H-passivated Si(001)-(2×1) with −1.5% biaxial in-plane strain, neutral N atom on Si's site, 2.29 nm² cell by RPBE//r2SCAN+rVV10 (remark: r2SCAN+rVV10 missed its lab check; includes a rearrangement of the surface; the dopant has lost some of that site's bonds) → E_seg(9→2), negative = favourable -0.69 eV
clean Si(001)-2x1, Ge top layer, neutral N atom on Si's site, 2.36 nm² cell by HSE06-D3(BJ)//r2SCAN+rVV10 (remark: r2SCAN+rVV10 missed its lab check; includes a rearrangement of the surface; its electronic state is in doubt) → E_seg(9→2), negative = favourable -0.98 eV, E(layer 3, under a dimer row) − E(layer 9) -1.10 eV
biaxially strained (+3.0%) clean Si(001)-(2×1), neutral Sb atom on Si's site, 2.51 nm² cell by r2SCAN+rVV10 (remark: this method missed its lab check; a bare dimer is flat rather than buckled in some state; on this stretched face a flat dimer may be lower; the reference has a trapped carrier, so it depends on that one's depth) → E_seg(9→2), negative = favourable -0.45 eV, segregation energy from the ninth to the third atomic layer (between the dimer rows), negative if favourable -0.35 eV, ΔE(9→4) between dimer rows, negative when favorable -0.30 eV, E(layer 4, under a dimer row) − E(layer 9) -0.30 eV, segregation energy to the 6th atomic layer from the 9th (negative = energetically favored) -0.13 eV
clean 2×1 reconstruction of Si(001), using a four-dimer slab cell, neutral Ga atom on Si's site, 1.18 nm² cell by HSE06-D3(BJ)//r2SCAN+rVV10 (remark: r2SCAN+rVV10 missed its lab check; includes a rearrangement of the surface; may include the trapping of the dopant's carrier) → E_seg(9→2), negative = favourable -0.72 eV